DFT results

We ran HSE on Cs₄CrS₄ (cesium chromium sulfide) in I-42m, tetragonal and found that its ΔEf is -1.08 eV per atom.